Within r2SCAN, Au7Ag (Pmmm) (+1.5% uniaxial strain along [001]) is found to have a DOS(EF) of 0.281 states/eV per atom. Within revPBE, Co (Im-3m) is found to have a magnetic moment per atom of 1.80 μ_B/atom. Experimentally, it has a saturation moment per atom of 1.41 μB (bcc). Within PBEsol, IrPb (Pm-3m) (remark: without LO-TO splitting) is found to have an ω_max(Γ) of 103 cm^-1. Cs2LiSbCl6 (P4/mmm) (lattice parameters set to Cs2LiSbBr6 values) was studied in HSE06, where its computed lowest direct bandgap equals 1.129 eV.